First-principles data

| Crystal | Symmetry | System | Theory | Remark | Result |
|---|---|---|---|---|---|
| Ga2Ca3P4 | C2/c, no. 15 | - | MACE-MPA-0+D3(BJ) (machine-learned potential) | - | volume 21.6 Å³/atom |
| Ag5Hg4P8Cl5 | C2/m | - | DFT (r2SCAN) | - | lattice constant a 14.53 Å; lattice constant b 11.01 Å; lattice constant c 6.302 Å |
| PtTeSe4 | P-1 | sheet, 3 layers | HSEsol | - | electron affinity 4.81 eV |
| AuPtLaSi2(100) | P4/nmm, no. 129 | 6.5 Å thick layer | DFT (r2SCAN) | - | surface energy 1.37 J/m2 |
| Ca2NiTe4O10Cl2 | P-1 | Bi substituting for Te (4-fold site), 1 in 8 | DFT (r2SCAN) | - | net spin moment of the cell 3 μB; largest spin moment on one atom 1.625 μB |
| Cd2GeSe4(101) | I-42m, no. 121 | 15.7 Å thick layer | hybrid DFT (HSE06) | - | theoretical band gap 2.38 eV |
| Sn3NbS8 | - | neutral Sn vacancy defect (site 2 of 2) in a sheet, 36 atoms per supercell | vdW-DF-cx | - | density of states within about 0.4 eV of the Fermi level 0.295 states/eV per atom |
| TlCNS(010) | Pbcm, no. 57 | 10.0 Å thick layer | DFT (r2SCAN) | - | mean distance to the nearest neighbour 1.722 Å; distance between the film's outermost nuclei 8.744 Å; shortest distance between two atoms 1.181 Å |
| AlPSiS | P3m1, no. 156 | nanosheet, layer count 3 | r2SCAN+D3(BJ)-ATM | doubtful: the gap is so narrow that the bands may be inverted | hole mass (harmonic mean over directions) 3.801 m_e |
| CaRhIrSn2 | P4/nmm | - | DFT (PBEsol) | - | bulk modulus 115 GPa |
| Al4NiPtIr2(110) | P4mm, no. 99 | 10.4 Å thick layer | r2SCAN+rVV10 | - | surface energy 2.10 J/m2 |
| Al2IrHf | Cmcm, no. 63 | - | DFT (r2SCAN) | - | density of states within about 0.4 eV of the Fermi level 0.427 states/eV per atom |
| CaMgYZn | F-43m | - | AM05 | - | density of states within about 0.4 eV of the Fermi level 0.760 states/eV per atom |
| GaY8Sb3Te4 | R-3m, no. 166 | neutral Ga antisite on the Sb site, 32 atoms per supercell | DFT (r2SCAN) | - | mean outward shift of the defect site's first shell of neighbours -0.133 Å; largest shift of a host atom 0.154 Å |
| Sn3Ge2SiN8 | R3m, no. 160 | neutral N vacancy defect (site 3 of 4), 56-atom supercell, elemental reference states | DFT (PBEsol) | - | formation energy 2.05 eV |
| AuAgO3 | Cc, no. 9 | - | SevenNet-l3i5 (machine-learned potential) | - | volume 13.8 Å³/atom |
| RuFeSc10 | P-1, no. 2 | - | BEEF-vdW | - | density of states within about 0.4 eV of the Fermi level 1.229 states/eV per atom; energy of mixing from Sc5Fe and Sc5Ru in the C2/m structure 2.293 meV/atom |
| Ag4Rb2S3 | C2/m, no. 12 | Pb substituting for Ag (8-fold site), Pb doping level: 12.5% | DFT (PBEsol) | doubtful | net spin moment of the cell 0.183 μB; largest spin moment on one atom 0.026 μB |
| SnScY(001) | P4/nmm, no. 129 | 8.1 Å thick layer | DFT (PBEsol) | - | density of states within about 0.2 eV of the Fermi level 0.534 states/eV per atom |
| Ga2Co(001) | Cmcm, no. 63 | 6.9 Å thick layer | DFT (PBEsol) | - | work function 4.52 eV |
| BeP2 | C2/c, no. 15 | Mg substituting for P (site 2 of 5), 1 of 32 replaced | r2SCAN+rVV10 | - | substitution energy 2.66 eV |
| LaNbSi3 | P63/mmc | Sr substituting for La, 1 in 6 | hybrid DFT (HSE06) | - | substitution energy 1.52 eV |
| Th3P4-type La3Te4 | - | neutral Ar interstitial, 28 atoms per supercell | HSE03 | - | density of states within about 0.4 eV of the Fermi level 0.528 states/eV per atom |
| MgBaO2(010) | Pnma, no. 62 | 8.7 Å thick layer | MACE-MPA-0 (machine-learned potential) | - | surface energy 1.03 J/m2 |